Relaxed structures from a DFT study of Mo on Al's site near the interface of amorphous Al2O3 on amorphous InGaZnO4

They can include metastable forms and reference structures, such as a clean host or a free molecule. Learned potentials proposed many of the starting structures, and made any amorphous part.

A periodic cell (Al51Ga20In20MoO158Zn20, charge +3), relaxed in r2SCAN:
270
Lattice="11 0 0 0 11 0 0 0 25.6374" pbc="T T T"
O 7.553 9.189 0.013
O 0.245 9.883 0.109
Ga 8.39 3.868 0.201
In 2.582 3.818 0.496
O 5.782 7.112 0.635
Zn 3.716 0.318 0.665
In 9.425 8.966 0.958
O 5.693 3.137 1.133
Ga 5.625 5.082 1.119
O 8.973 5.368 1.106
In 3.409 7.469 1.116
O 3.803 5.376 1.205
In 10.976 6.064 1.233
O 1.27 7.736 1.167
Zn 7.966 1.159 1.253
O 9.159 2.723 1.531
O 3.207 9.651 1.584
O 0.37 0.863 1.715
O 3.169 2.084 1.721
Zn 0.062 2.799 1.71
Zn 1.35 9.707 1.811
O 0.996 4.375 2.18
O 8.74 10.585 2.17
Ga 5.407 1.921 2.446
O 5.378 0.097 2.464
O 9.54 7.537 2.523
O 6.319 5.475 2.837
Zn 8.376 5.815 2.973
Ga 10.277 0.203 3.057
O 7.22 1.736 3.097
O 4.232 7.59 3.07
Ga 2.726 1.941 3.514
Zn 8.71 2.851 3.52
O 0.28 9.668 3.463
In 4.082 9.78 3.542
O 0.955 6.625 3.631
O 4.527 2.596 3.949
Ga 10.661 7.914 3.941
Zn 4.96 4.601 4.012
Ga 1.287 4.795 3.99
In 7.123 10.796 4.009
O 2.706 0.274 4.197
O 9.287 4.497 4.194
Zn 2.791 7.017 4.265
In 5.937 7.234 4.32
O 9.973 1.425 4.352
O 1.494 2.935 4.415
O 3.153 5.101 4.563
O 5.849 9.281 4.588
O 7.848 6.78 4.955
O 2.806 8.733 5.109
Zn 1.429 10.091 5.076
O 8.636 10.019 5.282
O 6.198 4.077 5.468
Ga 5.483 2.384 5.615
O 10.577 8.134 5.731
O 6.536 0.93 5.772
Zn 0.012 3.019 5.756
O 0.793 4.951 5.9
In 8.265 4.841 5.979
O 4.944 6.751 6.138
In 9.565 0.575 6.3
In 2.684 4.104 6.472
In 8.56 8.192 6.479
O 3.937 2.313 6.631
O 9.354 2.717 6.711
O 0.697 10.793 6.732
Zn 0.218 6.578 6.764
In 3.814 8.299 6.908
Zn 2.521 0.95 7.149
O 4.076 10.414 7.249
O 1.309 2.609 7.275
O 9.333 6.29 7.338
Zn 5.608 5.443 7.447
In 6.293 10.824 7.546
O 1.658 7.723 7.62
O 6.983 8.818 7.721
O 7.322 4.477 7.828
Ga 0.741 9.344 7.923
O 8.391 0.429 8.041
O 3.97 4.506 8.047
O 6.015 1.861 8.532
In 8.033 2.573 8.454
Ga 4.348 2.714 8.584
O 10.059 9.07 8.648
In 0.281 3.103 9.026
Zn 8.481 5.556 9.002
O 4.138 8.346 9.012
O 3.259 1.181 9.12
Ga 3.835 10.247 9.156
O 5.888 6.164 9.311
O 1.914 9.799 9.342
O 10.922 1.152 9.638
O 9.399 3.814 9.58
Zn 2.236 7.627 9.581
In 6.269 8.198 9.624
O 5.668 10.398 9.731
In 9.329 10.901 9.891
O 1.809 3.933 10.073
Ga 9.98 7.902 10.149
Zn 1.618 0.501 10.198
O 8.3 7.09 10.216
O 4.594 3.42 10.392
Ga 4.697 5.298 10.392
O 0.49 6.931 10.4
Zn 6.101 1.239 10.485
O 8.044 1.501 10.507
O 3.204 6.443 10.792
Ga 2.965 2.992 11.254
O 9.771 9.394 11.289
In 1.31 5.379 11.636
In 9.14 2.837 11.695
O 2.204 1.411 11.75
O 3.378 9.383 11.843
Zn 7.536 6.29 11.946
Ga 4.232 7.541 11.995
O 5.893 8.527 11.951
O 5.448 5.96 12.051
O 5.247 1.238 12.198
O 10.912 3.771 12.154
O 8.124 4.548 12.402
Zn 4.997 10.355 12.388
O 2.91 4.238 12.566
O 10.133 1.15 12.767
Ga 0.948 1.297 13.069
Ga 9.819 8.921 13.064
O 8.317 7.748 13.208
Ga 2.285 9.132 13.325
O 0.571 8.24 13.418
Zn 4.411 4.916 13.462
O 3.263 7.383 13.539
Ga 5.967 2.046 13.648
Ga 6.712 8.465 13.738
O 7.823 2.215 13.755
O 0.768 5.537 13.752
Al 10.998 3.99 13.909
O 1.48 10.752 13.915
O 5.899 3.837 14.046
Al 7.761 4.093 14.069
O 6.269 10.213 14.065
O 0.952 2.582 14.363
O 9.531 9.944 14.543
Al 0.733 6.97 14.674
In 9.327 1.069 14.762
O 9.479 3.892 14.862
O 7.485 5.608 15.07
O 3.098 9.261 15.142
O 5.772 7.662 15.235
O 5.357 1.477 15.345
Al 3.69 7.551 15.334
O 4.165 5.733 15.354
O 10.262 7.229 15.581
Al 1.907 10.458 15.632
Al 6.213 10.966 15.658
O 3.092 3.391 15.79
Al 5.859 5.763 15.868
O 2.022 6.8 15.852
Al 8.708 6.494 16.037
Al 9.878 8.972 15.973
Al 1.412 2.523 16.109
Al 2.517 5.038 16.07
O 7.865 0.325 16.214
O 2.245 0.988 16.324
Al 4.653 2.812 16.356
O 0.716 4.25 16.39
O 8.265 8.257 16.363
O 0.463 9.686 16.434
O 10.505 1.863 16.486
Al 9.847 3.591 16.688
O 5.771 4.165 16.795
O 5.575 9.806 16.831
Al 6.586 8.274 16.917
O 8.944 5.184 17.242
O 8.09 2.851 17.275
O 4.019 7.701 17.314
O 6.666 6.479 17.416
Al 7.298 4.374 17.649
Al 8.003 1.18 17.748
O 2.638 5.162 17.846
O 2.793 10.212 17.831
O 4.363 1.977 17.873
Al 4.234 9.336 17.86
Al 2.705 1.089 18.143
O 1.564 2.54 18.115
Al 1.007 9.624 18.144
Al 2.703 6.86 18.186
Al 1.127 4.312 18.425
O 10.307 3.498 18.531
O 6.564 0.611 18.633
O 1.453 7.992 18.585
Al 10.897 1.785 18.712
O 6.874 8.621 18.694
O 0.158 5.786 18.763
O 10.286 9.086 18.76
O 0.892 0.225 18.906
O 9.309 0.753 18.866
Al 9.534 5.089 19.206
Al 7.294 6.899 19.181
Al 10.82 7.424 19.325
Al 5.201 1.622 19.417
O 7.433 4.881 19.355
O 9.033 6.872 19.456
Al 6.49 10.125 19.655
O 3.43 6.64 19.832
O 4.708 9.332 19.775
Al 9.45 10.23 19.787
O 3.499 0.99 19.869
O 1.76 4.288 20.333
O 6.066 2.869 20.406
O 0.413 1.914 20.512
O 6.04 6.657 20.485
Al 4.608 7.681 20.604
O 7.93 9.896 20.676
Al 0.956 0.234 20.77
Al 6.236 4.708 20.766
O 2.192 9.896 20.844
O 5.729 0.371 20.905
O 9.894 4.717 20.912
Al 3 5.348 20.928
Al 3.888 10.642 20.947
O 0.533 7.278 21.029
O 10.452 10.362 21.199
Al 1.322 2.987 21.477
O 4.497 4.628 21.575
Al 1.734 8.43 21.737
Al 6.7 1.802 21.797
Al 0.241 5.638 21.842
O 3.561 8.058 22.011
O 8.376 2.479 22.174
O 7.261 4.895 22.259
O 2.769 2.438 22.427
Al 8.976 4.236 22.355
Al 7.766 9.833 22.435
O 2.254 5.905 22.457
O 1.081 0.478 22.586
O 0.482 3.932 22.673
O 3.958 10.927 22.734
Al 4.183 3.391 22.859
O 9.913 5.962 23.015
Al 10.697 10.293 22.994
O 7.297 0.444 23.078
O 5.714 2.562 23.078
O 9.204 9.119 23.141
O 6.267 9.179 23.063
Al 2.577 0.856 23.348
O 0.864 8.874 23.263
Al 3.439 6.909 23.389
Al 6.607 5.657 23.688
Al 9.333 7.423 23.722
Al 8.621 1.671 23.778
O 5.126 6.584 23.77
Al 5.414 10.71 23.76
O 7.625 7.058 24.066
O 10.024 0.611 24.193
O 9.362 3.623 24.189
Al 0.142 3.906 24.37
O 4.059 3.553 24.611
O 2.679 7.658 24.745
O 2.216 0.513 25
Al 5.701 2.603 24.98
Mo 6.241 8.217 24.953
Al 1.002 8.309 25.012
O 4.886 9.352 25.003
O 5.143 0.889 25.067
O 6.687 4.617 25.133
O 7.559 2.084 25.197
O 1.012 5.128 25.25
O 10.277 7.574 25.198
O 0.676 2.561 25.379
Al 0.494 0.733 25.479

A periodic cell (Al51Ga20In20MoO158Zn20, charge +1, net moment 2 μB), relaxed in r2SCAN:
270
Lattice="11 0 0 0 11 0 0 0 25.6374" pbc="T T T"
O 7.577 9.243 0.125
O 0.255 9.897 0.15
Ga 8.397 3.906 0.201
In 2.616 3.877 0.501
O 5.76 7.079 0.643
Zn 3.644 0.411 0.735
In 3.578 7.606 0.99
In 9.449 8.998 0.997
O 5.69 3.144 1.101
Ga 5.64 5.162 1.083
O 9.019 5.396 1.111
Zn 8.013 1.171 1.23
O 3.806 5.419 1.221
In 0.029 6.106 1.233
O 1.357 7.758 1.154
O 9.175 2.756 1.515
O 0.367 0.906 1.742
O 3.137 2.118 1.727
Zn 0.086 2.84 1.706
O 3.183 9.764 1.667
Zn 1.339 9.646 1.856
O 1.008 4.42 2.177
O 8.77 10.631 2.216
O 5.413 0.14 2.52
Ga 5.481 1.962 2.452
O 9.563 7.567 2.539
O 6.349 5.481 2.832
Zn 8.39 5.839 2.953
O 4.264 7.666 3.045
Ga 10.3 0.256 3.104
O 7.266 1.778 3.1
Ga 2.77 1.967 3.529
Zn 8.742 2.897 3.505
O 0.283 9.702 3.506
O 0.943 6.659 3.633
In 4.106 9.832 3.59
O 4.564 2.645 3.931
Zn 4.961 4.656 3.98
Ga 1.298 4.83 3.99
Ga 10.65 7.941 3.979
In 7.158 10.827 4.02
O 9.309 4.524 4.219
Zn 2.798 7.064 4.157
O 2.77 0.348 4.339
In 5.952 7.276 4.299
O 9.992 1.482 4.409
O 1.513 2.969 4.367
O 3.16 5.149 4.559
O 5.873 9.322 4.64
O 7.875 6.841 4.941
O 2.814 8.74 5.108
Zn 1.452 10.105 5.092
O 8.671 10.048 5.298
O 6.213 4.144 5.45
Ga 5.535 2.44 5.592
Zn 0.055 2.982 5.699
O 6.583 0.986 5.779
O 10.59 8.143 5.77
O 0.797 4.952 5.902
In 8.258 4.936 5.965
O 4.983 6.763 6.132
In 9.621 0.561 6.369
In 2.711 4.149 6.472
In 8.565 8.232 6.501
O 4.003 2.367 6.62
Zn 0.217 6.567 6.778
O 0.709 10.781 6.753
O 9.577 2.668 6.934
In 3.815 8.28 6.901
Zn 2.603 0.946 7.053
O 1.404 2.588 7.208
O 4.085 10.415 7.248
Zn 5.625 5.441 7.426
O 9.324 6.312 7.361
In 6.281 10.839 7.531
O 1.664 7.702 7.635
O 6.969 8.835 7.731
O 7.34 4.455 7.802
Ga 0.744 9.324 7.924
O 8.354 0.415 8.06
O 3.978 4.535 8.082
In 8.023 2.563 8.475
O 6.005 1.856 8.551
Ga 4.341 2.712 8.57
O 10.056 9.063 8.658
In 0.201 3.081 8.848
Zn 8.465 5.548 9.011
O 4.134 8.339 9.009
O 3.249 1.185 9.099
Ga 3.819 10.246 9.157
O 5.91 6.15 9.304
O 1.908 9.796 9.351
O 10.862 1.178 9.64
O 9.376 3.83 9.617
Zn 2.231 7.628 9.591
In 6.263 8.199 9.62
O 5.623 10.396 9.79
In 9.293 10.889 9.908
O 1.702 3.889 10.032
Zn 1.577 0.541 10.12
O 8.293 7.082 10.236
Ga 9.971 7.895 10.155
Ga 4.673 5.282 10.335
O 4.556 3.403 10.387
O 0.487 6.937 10.432
Zn 6.077 1.252 10.494
O 8.021 1.504 10.534
O 3.189 6.414 10.779
Ga 2.895 2.977 11.189
O 9.773 9.382 11.309
In 1.27 5.345 11.617
O 2.175 1.384 11.722
In 9.166 2.852 11.656
O 3.369 9.336 11.841
Zn 7.512 6.26 11.933
O 5.425 5.922 12.029
Ga 4.217 7.499 11.993
O 5.881 8.488 11.972
O 5.229 1.216 12.216
O 10.898 3.785 12.211
Zn 5.007 10.325 12.317
O 8.106 4.522 12.41
O 2.867 4.199 12.535
O 10.114 1.148 12.772
Ga 0.934 1.273 13.049
Ga 9.809 8.892 13.072
O 8.312 7.717 13.228
Ga 2.277 9.104 13.316
Zn 4.383 4.865 13.416
O 0.562 8.216 13.447
O 3.248 7.352 13.543
Ga 5.945 2.024 13.659
Ga 6.704 8.446 13.735
O 7.794 2.193 13.802
O 0.816 5.507 13.807
O 1.473 10.729 13.902
Al 0.013 3.974 13.961
O 5.874 3.821 14.054
Al 7.752 4.059 14.07
O 6.28 10.195 14.065
O 0.933 2.529 14.377
O 9.527 9.928 14.55
Al 0.733 6.953 14.702
In 9.317 1.054 14.761
O 9.47 3.861 14.878
O 7.479 5.576 15.069
O 3.086 9.236 15.14
O 5.756 7.629 15.229
O 4.145 5.702 15.338
Al 3.691 7.528 15.329
O 5.345 1.452 15.36
O 10.253 7.208 15.602
Al 1.897 10.437 15.616
Al 6.212 10.943 15.653
O 3.087 3.359 15.785
Al 5.844 5.721 15.845
O 2.02 6.792 15.895
Al 2.506 5.008 16.047
Al 8.688 6.477 16.039
Al 9.865 8.954 15.979
Al 1.413 2.494 16.115
O 7.859 0.307 16.224
O 2.244 0.958 16.323
Al 4.644 2.783 16.369
O 0.705 4.224 16.361
O 8.245 8.241 16.355
O 0.457 9.669 16.43
O 10.493 1.839 16.523
Al 9.834 3.573 16.694
O 5.76 4.14 16.798
O 5.561 9.783 16.814
Al 6.56 8.244 16.903
O 8.938 5.165 17.24
O 8.076 2.833 17.297
O 4.023 7.68 17.305
O 6.665 6.445 17.4
Al 7.287 4.365 17.653
Al 7.98 1.158 17.761
O 2.633 5.127 17.825
O 2.792 10.194 17.84
O 4.363 1.957 17.892
Al 4.229 9.315 17.857
Al 2.698 1.07 18.15
O 1.56 2.526 18.091
Al 2.675 6.837 18.135
Al 1.004 9.616 18.14
Al 1.127 4.291 18.43
O 10.307 3.496 18.527
O 6.549 0.572 18.643
O 1.449 7.985 18.57
Al 10.874 1.766 18.674
O 0.168 5.785 18.739
O 6.839 8.595 18.674
O 10.281 9.08 18.758
O 0.883 0.222 18.881
O 9.286 0.724 18.874
Al 9.543 5.093 19.197
Al 7.281 6.885 19.174
Al 10.823 7.419 19.321
Al 5.201 1.592 19.448
O 7.435 4.877 19.356
O 9.028 6.873 19.421
Al 6.461 10.089 19.67
O 3.411 6.602 19.791
O 4.677 9.306 19.762
Al 9.411 10.195 19.796
O 3.48 0.985 19.878
O 1.761 4.244 20.293
O 6.11 2.833 20.404
O 0.387 1.916 20.47
O 6.016 6.648 20.46
Al 4.57 7.651 20.57
Al 0.92 0.237 20.746
O 7.897 9.801 20.674
Al 6.249 4.687 20.774
O 2.158 9.903 20.821
O 5.695 0.326 20.916
O 9.934 4.777 20.901
Al 3.009 5.295 20.878
O 0.531 7.301 21.027
Al 3.865 10.631 20.95
O 10.424 10.36 21.191
Al 1.293 2.97 21.463
O 4.5 4.572 21.521
Al 1.711 8.463 21.747
Al 6.786 1.803 21.815
Al 0.288 5.656 21.853
O 3.531 8.05 21.979
O 8.428 2.63 22.158
O 7.269 4.952 22.244
O 2.764 2.447 22.403
Al 9.003 4.333 22.358
O 2.248 5.861 22.393
O 1.029 0.537 22.545
Al 7.751 9.878 22.453
O 0.477 3.924 22.667
O 3.827 10.878 22.741
Al 4.207 3.363 22.845
O 7.609 0.539 22.889
O 9.949 5.984 23.015
Al 10.661 10.331 22.999
O 5.736 2.529 23.068
O 9.186 9.132 23.156
O 6.232 9.34 23.176
Al 2.506 0.899 23.334
Al 3.431 6.868 23.348
O 0.847 8.934 23.264
Al 8.701 1.743 23.741
Al 6.609 5.671 23.698
O 5.102 6.525 23.682
Al 9.35 7.438 23.734
Al 5.039 10.482 23.956
O 7.666 7.032 24.051
O 10.073 0.647 24.227
O 9.391 3.651 24.215
Al 0.168 3.907 24.378
O 4.065 3.516 24.592
O 2.604 7.584 24.665
O 2.197 0.505 24.982
Al 5.716 2.548 24.966
Al 1.008 8.327 25.012
Mo 6.346 8.263 24.961
O 5.091 0.838 25.073
O 6.72 4.611 25.117
O 4.698 9.152 25.113
O 7.573 2.06 25.165
O 1.028 5.139 25.237
O 10.299 7.596 25.207
O 0.712 2.572 25.387
Al 0.494 0.745 25.516

A periodic cell (Al51Ga20In20MoO158Zn20, charge -2, net moment 1 μB), relaxed in r2SCAN:
270
Lattice="11 0 0 0 11 0 0 0 25.6374" pbc="T T T"
O 7.67 9.583 0.077
O 0.315 9.93 0.165
Ga 8.336 3.746 0.305
In 2.546 3.932 0.465
Zn 3.604 0.537 0.719
Zn 7.124 0.322 0.818
O 5.836 7.166 0.916
In 9.453 9.089 1.047
O 8.921 5.341 1.08
O 1.342 7.738 1.133
O 5.817 3.218 1.199
Ga 5.665 5.183 1.185
O 3.825 5.405 1.201
In 10.921 6.132 1.175
In 3.47 7.492 1.168
O 3.064 2.218 1.629
O 9.114 2.654 1.582
O 3.344 9.775 1.563
O 0.395 0.942 1.706
Zn 0.017 2.877 1.671
Zn 1.458 9.715 1.843
O 0.948 4.486 2.137
O 5.775 0.294 2.293
O 8.729 10.659 2.351
O 9.628 7.535 2.519
Ga 5.763 2.105 2.618
O 6.363 5.46 2.926
Zn 8.431 5.825 3.003
Ga 10.318 0.302 3.063
O 4.23 7.648 3.118
Ga 2.788 2.038 3.436
Zn 8.842 2.875 3.502
O 0.349 9.731 3.465
In 4.24 9.854 3.5
O 1.06 6.73 3.682
O 7.171 2.057 3.792
O 4.543 2.671 3.906
Ga 1.307 4.881 3.963
Ga 10.722 7.971 3.971
O 2.824 0.334 4.053
Zn 4.967 4.678 4.111
In 7.344 10.913 4.137
O 9.378 4.542 4.236
O 1.523 3.004 4.301
In 6.017 7.281 4.311
O 6.043 9.331 4.33
O 10.066 1.463 4.448
Zn 2.855 7.116 4.401
O 3.16 5.169 4.593
O 7.924 6.84 4.999
Zn 1.563 10.193 5.038
O 2.966 8.872 5.165
O 8.755 10.068 5.444
Ga 5.572 2.39 5.572
Zn 0.039 3.011 5.639
O 6.15 4.152 5.599
O 6.307 0.771 5.83
O 10.652 8.148 5.767
O 0.801 4.95 5.879
In 8.308 4.919 5.995
O 4.984 6.808 6.121
In 9.725 0.584 6.471
In 2.697 4.134 6.47
O 3.97 2.368 6.591
In 8.635 8.247 6.598
O 0.796 10.777 6.738
Zn 0.265 6.566 6.771
O 9.564 2.72 6.922
In 3.905 8.34 6.999
Zn 2.582 0.955 7.155
O 1.357 2.573 7.172
Zn 5.644 5.441 7.406
O 9.391 6.299 7.37
O 4.04 10.459 7.386
O 1.754 7.69 7.616
O 6.893 8.84 7.705
In 6.243 10.87 7.682
O 7.38 4.5 7.844
Ga 0.766 9.28 7.872
O 8.314 0.484 8.054
O 3.974 4.557 8.084
O 5.975 1.912 8.525
In 8.015 2.597 8.497
Ga 4.306 2.731 8.529
O 10.071 8.956 8.552
In 0.186 3.029 8.84
Zn 8.545 5.564 9.025
O 4.173 8.392 9.118
O 3.153 1.278 9.16
O 5.92 6.203 9.284
Ga 3.746 10.286 9.289
O 1.855 9.798 9.36
O 9.416 3.849 9.62
Zn 2.269 7.617 9.588
O 10.662 1.142 9.651
In 6.381 8.249 9.679
O 1.719 3.853 9.981
O 5.486 10.56 9.974
In 9.007 10.823 10.002
Zn 1.366 0.488 10.142
Ga 10.039 7.916 10.146
Ga 4.72 5.281 10.304
O 8.38 7.051 10.278
O 4.588 3.385 10.38
O 0.538 6.903 10.381
Zn 5.946 1.497 10.551
O 7.893 1.65 10.556
O 3.219 6.379 10.769
Ga 2.89 2.908 11.13
O 9.999 9.37 11.334
In 9.197 2.845 11.616
In 1.303 5.313 11.559
O 2.097 1.348 11.683
O 3.369 9.326 11.814
Zn 7.557 6.246 11.949
O 5.461 5.906 12.011
Ga 4.242 7.498 11.959
O 5.893 8.485 11.991
O 10.952 3.717 12.146
Zn 5.061 10.35 12.152
O 5.138 1.268 12.301
O 8.149 4.501 12.427
O 2.875 4.142 12.492
O 10.111 1.167 12.836
Ga 0.943 1.271 13.084
Ga 9.848 8.883 13.084
O 8.326 7.722 13.233
Ga 2.313 9.105 13.314
Zn 4.372 4.857 13.372
O 3.297 7.331 13.515
O 0.604 8.231 13.474
Ga 5.92 2.029 13.723
O 0.726 5.528 13.708
Ga 6.714 8.457 13.741
O 7.765 2.176 13.886
Al 0.018 3.959 13.884
O 1.522 10.74 13.923
O 5.876 3.846 14.068
Al 7.779 4.027 14.074
O 6.326 10.208 14.061
O 1.012 2.588 14.356
O 9.529 9.895 14.581
Al 0.718 6.932 14.67
In 9.306 1.023 14.793
O 9.514 3.853 14.854
O 7.505 5.539 15.068
O 3.135 9.222 15.116
O 5.775 7.592 15.224
O 4.154 5.68 15.343
Al 3.694 7.499 15.31
O 5.341 1.428 15.422
O 10.26 7.192 15.617
Al 1.956 10.422 15.637
Al 6.229 10.913 15.658
Al 5.853 5.651 15.8
O 2.026 6.767 15.8
O 3.092 3.38 15.852
Al 8.696 6.456 16.039
Al 9.868 8.936 16.03
Al 1.42 2.514 16.107
Al 2.529 5.042 16.108
O 7.869 0.262 16.25
O 2.252 0.977 16.314
Al 4.622 2.745 16.42
O 0.739 4.25 16.421
O 8.236 8.201 16.38
O 0.493 9.642 16.388
O 10.557 1.856 16.464
Al 9.872 3.562 16.674
O 5.756 4.085 16.801
O 5.576 9.744 16.798
Al 6.54 8.189 16.91
O 8.094 2.796 17.224
O 8.96 5.128 17.216
O 4.021 7.668 17.297
O 6.664 6.364 17.377
Al 7.304 4.315 17.611
O 2.762 10.156 17.731
Al 7.935 1.144 17.77
Al 4.231 9.313 17.838
O 4.307 1.919 17.935
O 2.649 5.202 17.883
Al 2.655 1.03 18.148
O 1.566 2.518 18.113
Al 1.015 9.559 18.091
Al 2.791 6.875 18.319
O 10.31 3.469 18.526
Al 1.161 4.306 18.46
O 6.513 0.543 18.647
O 1.418 7.928 18.572
O 10.223 9.065 18.579
Al 10.914 1.773 18.679
O 6.769 8.49 18.709
O 9.346 0.799 18.77
O 0.878 0.166 18.862
O 0.139 5.734 18.85
Al 7.234 6.779 19.13
Al 9.489 5.022 19.192
O 7.481 4.718 19.331
O 8.966 6.811 19.341
Al 10.723 7.412 19.26
Al 5.132 1.508 19.462
O 4.592 9.35 19.639
Al 9.52 10.282 19.655
Al 6.416 9.974 19.763
O 3.361 0.881 19.897
O 3.515 6.747 19.939
O 1.898 4.251 20.293
O 5.975 2.814 20.445
O 5.996 6.394 20.362
O 0.459 1.878 20.48
O 8.02 10.159 20.493
Al 0.998 0.166 20.738
Al 4.884 7.772 20.729
Al 6.197 4.625 20.756
O 5.61 0.352 20.87
O 9.8 4.682 20.919
O 2.107 9.727 20.862
Al 3.785 10.479 20.946
Al 2.981 5.462 21.015
O 0.138 7.439 20.985
O 10.464 10.344 21.099
Al 1.337 3.009 21.422
O 6.227 8.774 21.493
O 4.427 4.633 21.703
Al 6.639 1.663 21.771
Al 0.122 5.727 21.766
Al 1.679 8.137 21.761
O 3.651 8.187 22.015
O 1.873 6.259 22.131
Al 7.621 9.632 22.125
O 8.283 2.349 22.209
O 7.206 4.826 22.282
Al 8.915 4.177 22.368
O 2.716 2.444 22.452
O 1.038 0.414 22.551
O 0.488 3.96 22.609
O 3.887 10.959 22.733
Al 4.163 3.334 22.893
Al 10.629 10.232 22.889
O 7.062 0.14 22.987
O 9.075 9.06 22.975
O 5.596 2.295 23.098
O 9.88 5.905 23.054
Al 2.49 0.864 23.31
O 0.758 8.798 23.258
Al 5.387 0.05 23.718
Al 6.638 5.682 23.712
Al 9.432 7.451 23.696
Al 4.128 8.038 23.661
Al 8.695 1.704 23.841
O 5.257 6.72 23.909
O 10.008 0.539 24.148
O 7.767 7.006 24.134
O 9.326 3.542 24.155
O 5.275 9.325 24.237
Al 0.108 3.955 24.302
O 4.087 3.517 24.638
O 2.829 8.041 24.787
O 2.192 0.582 24.973
Al 1.048 8.389 25.025
Al 5.725 2.677 25.056
O 6.671 4.542 25.073
Mo 6.515 8.119 25.134
O 5.195 0.902 25.246
O 7.524 1.973 25.169
O 0.987 5.176 25.182
O 10.299 7.657 25.211
O 0.588 2.594 25.317
Al 0.47 0.763 25.486
